Simulation summary

Task: estimate the r2SCAN meta-GGA result for ZnPt$_5$Se (space group P4/mmm).
Answer: atomic volume 16 Å3/atom

Q: What does DFT (PBEsol) give for Co$_3$V$_2$ (space group I4/mmm)?
A: The average DOS within approximately ±0.2 eV of the Fermi level is 0.960 states/eV per atom, the spin polarization P close to the Fermi level is -17.86 % and the largest on-site spin moment is 1.144 μB.